Computed values

DFT (r2SCAN) run on amorphous mixed oxide of indium, gallium and zinc in the atomic proportions 3:1:1, Ga atom (with a share of the trapped electrons; neighbours O at 1.91, 1.91 and 2.01 Å; nearest metal In at 2.86 Å; 1.44 Å from the defect) at an O vacancy with one H 2.9 Å away (charge -1; as H on metal; the missing O was bonded to 2 In, 1 Ga and 1 Zn; the metals nearest to the vacant site are Ga at 1.4 Å, In at 2.0 Å, In at 2.2 Å, Zn at 2.4 Å and Ga at 3.2 Å) (remark: such values missed their lab check; a learned potential made the glass; the structure isn't a minimum in HSE06; it may ionize in a larger cell; metals trap two of the electrons, and in HSE06 such forms are almost never as stable as charge +1) finished: NQCC C_Q for Ga-71 = -24.3 MHz, asymmetry parameter η of the electric field gradient tensor = 0.70
LAK on r2SCAN geometries run on amorphous In-Ga mixed oxide with a molar In-to-Ga ratio of 1:2, Ga atom (bonded to 5 O; 3.70 Å from the defect) at an O vacancy holding one H (charge -1; as H on metal; the missing O was bonded to 1 In and 3 Ga; nearest metals Ga at 1.4 Å, Ga at 2.0 Å, Ga at 2.3 Å, In at 3.1 Å and Ga at 3.3 Å) (remark: such values missed their lab check; a learned potential made the glass; metals trap two of the electrons, and in HSE06 such forms are almost never as stable as charge +1) finished: NQCC C_Q for Ga-71 = 16.1 MHz
HSE06 on r2SCAN geometries run on amorphous Ga-Zn oxide (Ga:Zn = 1:5), Ga atom (bonded to 4 O; 2.53 Å from the defect) at interstitial H (charge -1; as a hydroxyl; nearest metals Ga at 2.2 Å, Ga at 2.5 Å, Zn at 2.6 Å, Zn at 2.6 Å and Zn at 2.9 Å) (remark: such values missed their lab check; a learned potential made the glass; it may ionize in a larger cell; metals trap two of the electrons, and in HSE06 such forms are almost never as stable as charge +1) finished: NQCC C_Q for Ga-71 = -19.2 MHz
HSE06 on r2SCAN geometries run on amorphous In-Ga mixed oxide with a molar In-to-Ga ratio of 1:5, Ga atom (bonded to 4 O; 3.88 Å from the defect) at an O vacancy (charge 0; the missing O was bonded to 3 Ga; nearest metals Ga at 1.5 Å, Ga at 1.5 Å, Ga at 3.4 Å, Ga at 3.7 Å and Ga at 3.7 Å) (remark: such values missed their lab check; a learned potential made the glass; includes a lasting rearrangement of the glass) finished: NQCC C_Q for Ga-71 = -21.3 MHz
LAK on r2SCAN geometries run on Ga2O3 (amorphous), Ga atom (bonded to 5 O at 1.82 to 1.99 Å), quenched structure 5, no defects (remark: such values missed their lab check; a learned potential made the glass) finished: NQCC C_Q for Ga-71 = 6.8 MHz
DFT (r2SCAN) run on amorphous Ga-Zn mixed oxide with a molar Ga-to-Zn ratio of 2:1, Ga atom (bonded to 4 O; 3.28 Å from the defect) at interstitial H (charge -1; as H on metal; nearest metals Ga at 1.5 Å, Ga at 3.3 Å, Zn at 3.3 Å, Ga at 3.3 Å and Ga at 3.4 Å) (remark: such values missed their lab check; a learned potential made the glass; usually not the lowest form at this charge; includes a lasting rearrangement of the glass) finished: NQCC C_Q for Ga-71 = 10.0 MHz, asymmetry parameter η of the electric field gradient tensor = 0.34
LAK on r2SCAN geometries run on amorphous mixed oxide of indium, gallium and zinc in the atomic proportions 1:2:1, Ga atom (bonded to 4 O at 1.84 to 1.93 Å), quenched structure 6, no defects (remark: such values missed their lab check; a learned potential made the glass) finished: NQCC C_Q for Ga-71 = 22.9 MHz
DFT (r2SCAN) run on amorphous mixed oxide of indium, gallium and zinc in the atomic proportions 1:3:6, Ga atom (neighbours O at 1.79, 1.90, 1.91 and 1.94 Å; nearest metal Ga at 2.81 Å; 2.4 Å from the defect) at an O vacancy (charge +2; the missing O was bonded to 1 Ga and 2 Zn; nearest metals Zn at 1.8 Å, Ga at 2.4 Å, Zn at 2.5 Å, Zn at 2.7 Å and Ga at 2.8 Å) (remark: such values missed their lab check; a learned potential made the glass; includes a lasting rearrangement of the glass; the sign means little, as η is near 1) finished: NQCC C_Q for Ga-71 = 29.2 MHz, asymmetry parameter η of the electric field gradient tensor = 0.98
HSE06 on r2SCAN geometries run on amorphous mixed oxide of indium, gallium and zinc in the atomic proportions 1:4:1, Ga atom (bonded to 4 O; 3.61 Å from the defect) at an O vacancy (charge +2; the missing O was bonded to 1 In and 2 Ga; nearest metals Ga at 2.1 Å, In at 2.1 Å, Ga at 2.6 Å, Ga at 3.0 Å and In at 3.5 Å) (remark: such values missed their lab check; a learned potential made the glass) finished: NQCC C_Q for Ga-71 = 18.1 MHz
LAK on r2SCAN geometries run on amorphous In-Ga oxide (In:Ga = 1:1), Ga atom (bonded to 4 O at 1.81 to 1.88 Å), defect-free, quenched sample 6 (remark: such values missed their lab check; a learned potential made the glass) finished: NQCC C_Q for Ga-71 = -14.2 MHz
DFT (r2SCAN) run on amorphous In-Ga oxide (In:Ga = 3:1), Ga atom (bonded to 4 O; 3.56 Å from the defect) at interstitial H (charge -1; as a hydroxyl; nearest metals In at 2.6 Å, In at 2.6 Å, In at 2.7 Å, In at 2.7 Å and In at 3.1 Å) (remark: such values missed their lab check; a learned potential made the glass; metals trap two of the electrons, and in HSE06 such forms are almost never as stable as charge +1; includes a lasting rearrangement of the glass) finished: NQCC C_Q for Ga-71 = 22.2 MHz, asymmetry parameter η of the electric field gradient tensor = 0.06
HSE06 on r2SCAN geometries run on amorphous mixed oxide of indium, gallium and zinc in the atomic proportions 3:2:1, Ga atom (bonded to 4 O; 2.29 Å from the defect) at interstitial H (charge -1; as H on metal; nearest metals In at 1.8 Å, Ga at 1.9 Å, Ga at 2.3 Å, In at 2.6 Å and Ga at 3.7 Å) (remark: such values missed their lab check; a learned potential made the glass; usually not the lowest form at this charge; includes a lasting rearrangement of the glass) finished: NQCC C_Q for Ga-71 = 19.2 MHz
r2SCAN with semicore states run on amorphous mixed oxide of indium, gallium and zinc in the atomic proportions 4:1:1, Ga atom (bonded to 4 O at 1.82 to 1.89 Å) (the lower in coupling of 2 such), quenched structure 7, no defects (remark: such values missed their lab check; a learned potential made the glass) finished: NQCC C_Q for Ga-71 = 13.5 MHz
LAK on r2SCAN geometries run on amorphous Ga-Zn oxide (Ga:Zn = 5:1), Ga atom (bonded to 4 O at 1.83 to 1.87 Å) (the 2nd highest in coupling of 3 such), defect-free, quenched sample 7 (remark: such values missed their lab check; a learned potential made the glass) finished: NQCC C_Q for Ga-71 = -8.7 MHz
DFT (r2SCAN) run on amorphous Ga-Zn mixed oxide with a molar Ga-to-Zn ratio of 1:2, Ga atom (bonded to 4 O; 3.19 Å from the defect) at an O vacancy (charge +2; the missing O was bonded to 3 Zn; nearest metals Zn at 1.8 Å, Zn at 1.9 Å, Ga at 3.0 Å, Ga at 3.1 Å and Ga at 3.2 Å) (remark: such values missed their lab check; a learned potential made the glass; includes a lasting rearrangement of the glass; the sign means little, as η is near 1) finished: NQCC C_Q for Ga-71 = -16.5 MHz, asymmetry parameter η of the electric field gradient tensor = 0.99
DFT (r2SCAN) run on InGaZnO4 (amorphous), Ga atom (bonded to 5 O; 2.67 Å from the defect) at interstitial H (charge -1; as a hydroxyl; nearest metals Ga at 2.6 Å, Ga at 2.7 Å, In at 2.9 Å, Ga at 3.0 Å and Ga at 3.4 Å) (remark: such values missed their lab check; a learned potential made the glass; metals trap two of the electrons, and in HSE06 such forms are almost never as stable as charge +1; includes a lasting rearrangement of the glass; the sign means little, as η is near 1) finished: NQCC C_Q for Ga-71 = -22.3 MHz, asymmetry parameter η of the electric field gradient tensor = 0.91